{"compound": "trigonal HfNb2 intermetallic", "space_group": "P-3m1", "method": "PBE", "density of states within about 0.4 eV of the Fermi level [states/eV per atom]": 1.456}
{"compound": "Zr2VN3", "space_group": "P-3m1", "system": "Sn substituting for Zr, 12.5% Sn", "method": "LAK", "remark": "doubtful", "density of states within about 0.4 eV of the Fermi level [states/eV per atom]": 0.447}